First-principles data

According to r2SCAN+rVV10 shifted to the HSE06 gap, orthorhombic K(H₂S)(SH) (Cmc2₁) has a n_∞ of 1.83, an optical permittivity ε_opt of 3.34, an index of refraction n for 589 nm light of 1.88, a birefringence Δn at long wavelengths of 0.103, a birefringence at 589 nm of 0.119 and a V-number of 24.

At the r2SCAN shifted to the HSE06 gap level, cubic KBaRhF₆ (F4̄3m) shows a n_∞ of 1.60, an optical permittivity ε_opt of 2.55, an index of refraction n for 589 nm light of 1.61, a V-number of 64, a photon energy hν at the 1 per micron onset of direct absorption of 4.93 eV and a computed E_onset − E_g of 0.29 eV.

According to r2SCAN shifted to the HSE06 gap, Ho2HfS5 (Pnma) has a n_∞ of 2.77, an optical permittivity ε_opt of 7.67, an index of refraction n for 589 nm light of 2.99, a birefringence Δn at long wavelengths of 0.050, a birefringence at 589 nm of 0.065 and a photon energy hν at the 1 per micron onset of direct absorption of 2.54 eV.

According to r2SCAN shifted to the HSE06 gap, Cs3Sr(AsO4)2 (C2/m) has a n_∞ of 1.82, an optical permittivity ε_opt of 3.31, an index of refraction n for 589 nm light of 2.47, a birefringence Δn at long wavelengths of 0.384, a birefringence at 589 nm of 1.798 and a photon energy hν at the 1 per micron onset of direct absorption of 2.20 eV.

At the r2SCAN+rVV10 shifted to the HSE06 gap level, monoclinic RbTlSiS₃ (C2/m) shows a n_∞ of 2.20, an optical permittivity ε_opt of 4.84, an index of refraction n for 589 nm light of 2.31, a birefringence Δn at long wavelengths of 0.141, a birefringence at 589 nm of 0.176 and a V-number of 14.

At the r2SCAN shifted to the HSE06 gap level, LiSm2MnS5 (Cmc21) shows a n_∞ of 2.93, an optical permittivity ε_opt of 8.57, an index of refraction n for 589 nm light of 2.60, a birefringence Δn at long wavelengths of 0.220, a birefringence at 589 nm of 0.293 and a photon energy hν at the 1 per micron onset of direct absorption of 1.10 eV.

At the r2SCAN+rVV10 shifted to the HSE06 gap level, orthorhombic CuAsSe₂ (Pnma) shows a n_∞ of 3.94, an optical permittivity ε_opt of 15.5, an index of refraction n for 589 nm light of 4.31, a birefringence Δn at long wavelengths of 0.839, a birefringence at 589 nm of 0.709 and a photon energy hν at the 1 per micron onset of direct absorption of 0.94 eV.

According to r2SCAN shifted to the HSE06 gap, BaAl2GeO6 (C2/c) has a n_∞ of 1.68, an optical permittivity ε_opt of 2.82, an index of refraction n for 589 nm light of 1.70, a birefringence Δn at long wavelengths of 0.042, a birefringence at 589 nm of 0.043 and a V-number of 58.

At the r2SCAN shifted to the HSE06 gap+SOC level, cubic K₂YNpO₆ (Fm3̄m) shows a n_∞ of 2.00, an optical permittivity ε_opt of 4.01, an index of refraction n for 589 nm light of 2.08, a V-number of 15, a photon energy hν at the 1 per micron onset of direct absorption of 2.84 eV and a computed E_onset − E_g of 0.05 eV.

According to r2SCAN shifted to the HSE06 gap+SOC, rhombohedral FrBa₂Zn₂F₉ (R3m) has a n_∞ of 1.58, an optical permittivity ε_opt of 2.50, an index of refraction n for 589 nm light of 1.59, a birefringence Δn at long wavelengths of 0.001, a birefringence at 589 nm of 0.001 and a V-number of 84.

At the r2SCAN+rVV10 shifted to the HSE06 gap level, orthorhombic Na₄SnTe₄ (P2₁2₁2₁) shows a n_∞ of 2.49, an optical permittivity ε_opt of 6.20, an index of refraction n for 589 nm light of 2.96, a birefringence Δn at long wavelengths of 0.014, a birefringence at 589 nm of 0.065 and a photon energy hν at the 1 per micron onset of direct absorption of 2.07 eV.

At the r2SCAN+rVV10 shifted to the HSE06 gap level, monoclinic Rb₂VSe₂S (C2/m) shows a n_∞ of 2.15, an optical permittivity ε_opt of 4.61, an index of refraction n for 589 nm light of 2.36, a birefringence Δn at long wavelengths of 0.320, a birefringence at 589 nm of 0.523 and a photon energy hν at the 1 per micron onset of direct absorption of 2.17 eV.

According to r2SCAN shifted to the HSE06 gap, monoclinic CsNaGe₂ (P2₁/c) has a n_∞ of 2.92, an optical permittivity ε_opt of 8.51, an index of refraction n for 589 nm light of 4.15, a birefringence Δn at long wavelengths of 0.078, a birefringence at 589 nm of 0.439 and a photon energy hν at the 1 per micron onset of direct absorption of 1.81 eV.

According to r2SCAN+rVV10 shifted to the HSE06 gap, monoclinic Ag₂HgSiTe₂Se₂ (C2) has a n_∞ of 3.05, an optical permittivity ε_opt of 9.31, an index of refraction n for 589 nm light of 3.38, a birefringence Δn at long wavelengths of 0.035, a birefringence at 589 nm of 0.365 and a photon energy hν at the 1 per micron onset of direct absorption of 1.11 eV.

At the r2SCAN shifted to the HSE06 gap level, Na6O(AsO4)I (F-43m) shows a n_∞ of 1.64, an optical permittivity ε_opt of 2.70, an index of refraction n for 589 nm light of 1.67, a V-number of 29, a photon energy hν at the 1 per micron onset of direct absorption of 3.72 eV and a computed E_onset − E_g of 0.08 eV.

At the r2SCAN+rVV10 shifted to the HSE06 gap level, TlTmS2 (R-3m) shows a n_∞ of 2.60, an optical permittivity ε_opt of 6.75, an index of refraction n for 589 nm light of 2.78, a birefringence Δn at long wavelengths of 0.100, a birefringence at 589 nm of 0.125 and a photon energy hν at the 1 per micron onset of direct absorption of 3.29 eV.

At the r2SCAN shifted to the HSE06 gap level, tetragonal NaGdMo₂O₈ (I4̄) shows a n_∞ of 2.10, an optical permittivity ε_opt of 4.40, an index of refraction n for 589 nm light of 2.15, a birefringence Δn at long wavelengths of 0.065, a birefringence at 589 nm of 0.070 and a V-number of 27.

At the r2SCAN shifted to the HSE06 gap+SOC level, tetragonal Ba₂Sr₂Bi₂O (I4/mmm) shows a n_∞ of 3.09, an optical permittivity ε_opt of 9.55, an index of refraction n for 589 nm light of 3.59, a birefringence Δn at long wavelengths of 0.366, a birefringence at 589 nm of 0.448 and a photon energy hν at the 1 per micron onset of direct absorption of 0.50 eV.

According to r2SCAN+U shifted to the HSE06 gap, MnIn2TeO8 (Cmmm) has a n_∞ of 2.16, an optical permittivity ε_opt of 4.68, an index of refraction n for 589 nm light of 2.27, a birefringence Δn at long wavelengths of 0.256, a birefringence at 589 nm of 0.317 and a photon energy hν at the 1 per micron onset of direct absorption of 2.77 eV.

According to r2SCAN+rVV10 shifted to the HSE06 gap, trigonal Ta₃TeI₃Br₄ (P3m1) has a n_∞ of 2.73, an optical permittivity ε_opt of 7.44, an index of refraction n for 589 nm light of 2.89, a birefringence Δn at long wavelengths of 0.332, a birefringence at 589 nm of 0.233 and a photon energy hν at the 1 per micron onset of direct absorption of 1.44 eV.

At the r2SCAN+U shifted to the HSE06 gap level, tetragonal TaMoO₄ (I4₁md) shows a n_∞ of 2.82, an optical permittivity ε_opt of 7.94, an index of refraction n for 589 nm light of 3.05, a birefringence Δn at long wavelengths of 0.427, a birefringence at 589 nm of 1.519 and a photon energy hν at the 1 per micron onset of direct absorption of 1.31 eV.

According to r2SCAN+U shifted to the HSE06 gap, rhombohedral Cs₂MnW₃O₁₂ (R3̄m) has a n_∞ of 2.27, an optical permittivity ε_opt of 5.15, an index of refraction n for 589 nm light of 2.39, a birefringence Δn at long wavelengths of 0.147, a birefringence at 589 nm of 0.180 and a V-number of 12.

According to r2SCAN shifted to the HSE06 gap, triclinic Na₃Ag₂HP₄O₁₄ (P1̄) has a n_∞ of 1.76, an optical permittivity ε_opt of 3.11, an index of refraction n for 589 nm light of 1.98, a birefringence Δn at long wavelengths of 0.393, a birefringence at 589 nm of 0.836 and a photon energy hν at the 1 per micron onset of direct absorption of 2.42 eV.

According to r2SCAN shifted to the HSE06 gap, CaLuCuSeS2 (Cmcm) has a n_∞ of 2.50, an optical permittivity ε_opt of 6.25, an index of refraction n for 589 nm light of 2.66, a birefringence Δn at long wavelengths of 0.061, a birefringence at 589 nm of 0.073 and a photon energy hν at the 1 per micron onset of direct absorption of 2.88 eV.

At the r2SCAN shifted to the HSE06 gap level, orthorhombic Rb₂ZrSiO₅ (Pnma) shows a n_∞ of 1.81, an optical permittivity ε_opt of 3.26, an index of refraction n for 589 nm light of 1.83, a birefringence Δn at long wavelengths of 0.018, a birefringence at 589 nm of 0.020 and a V-number of 42.

At the r2SCAN+U shifted to the HSE06 gap level, RbUCl5 (C2/c) shows a n_∞ of 1.65, an optical permittivity ε_opt of 2.72, an index of refraction n for 589 nm light of 1.68, a birefringence Δn at long wavelengths of 0.056, a birefringence at 589 nm of 0.062 and a V-number of 33.

According to r2SCAN shifted to the HSE06 gap, orthorhombic AcBO₃ (Pnma) has a n_∞ of 1.80, an optical permittivity ε_opt of 3.25, an index of refraction n for 589 nm light of 1.82, a birefringence Δn at long wavelengths of 0.065, a birefringence at 589 nm of 0.068 and a V-number of 64.

At the r2SCAN+U shifted to the HSE06 gap level, orthorhombic BaDy₂MnO₅ (Pnma) shows a n_∞ of 2.01, an optical permittivity ε_opt of 4.05, an index of refraction n for 589 nm light of 2.05, a birefringence Δn at long wavelengths of 0.026, a birefringence at 589 nm of 0.030 and a V-number of 35.

At the r2SCAN shifted to the HSE06 gap level, monoclinic RbInP₂O₇ (P2₁/c) shows a n_∞ of 1.58, an optical permittivity ε_opt of 2.51, an index of refraction n for 589 nm light of 1.60, a birefringence Δn at long wavelengths of 0.010, a birefringence at 589 nm of 0.011 and a V-number of 75.

According to r2SCAN shifted to the HSE06 gap, triclinic K₂NaCa₂TiSi₇O₁₉(OH) (P1̄) has a n_∞ of 1.61, an optical permittivity ε_opt of 2.60, an index of refraction n for 589 nm light of 1.63, a birefringence Δn at long wavelengths of 0.031, a birefringence at 589 nm of 0.034 and a V-number of 53.

At the r2SCAN+U shifted to the HSE06 gap level, cubic Be₃Mn₄Ge₃O₁₂Se (P4̄3n) shows a n_∞ of 1.79, an optical permittivity ε_opt of 3.21, an index of refraction n for 589 nm light of 1.82, a V-number of 32, a photon energy hν at the 1 per micron onset of direct absorption of 4.03 eV and a computed E_onset − E_g of 0.14 eV.

At the r2SCAN+rVV10 shifted to the HSE06 gap level, EuBr3·6H2O (P2/c) shows a n_∞ of 1.69, an optical permittivity ε_opt of 2.86, an index of refraction n for 589 nm light of 1.92, a birefringence Δn at long wavelengths of 0.068, a birefringence at 589 nm of 0.265 and a photon energy hν at the 1 per micron onset of direct absorption of 2.20 eV.